DFT results

| Crystal | Space group | Method | Remark | MgInBr₂Cl–MgInI₂Cl mixing energy (P4/mmm endmembers as reference) [meV per atom] |
|---|---|---|---|---|
| BrClIInMg | Pmmm | vdW-DF | doubtful: the cell and its end members may not have kept one structure | 4.974 |